Formula & System & Method & Remark & A$_{iso}$(¹³⁹La) [MHz] & Lanthanum-139 axial hyperfine parameter b (with A∥ = a + 2b) [MHz] \\
\hline
A-La$_2$O$_3$ & defect pair of a F substitutional on O and a N substitutional on O, charge -1, spin 1/2, on the O site with 6 La at a mean 2.73 Å and the O site with 4 La at a mean 2.39 Å, about Cs symmetry, nucleus: La with 7 O at 2.31 to 2.77 Å, 3.96 Å from the atom with the most spin & DD-PBE0 on HSE06 geometries & hardly checked against measurements for such a metal; this charge is never the stable one; the defect's images may have set the spin's place; the orbital term is left out, and may be large; the isotropic part lacks core polarization & 16.1 & 0.39 \\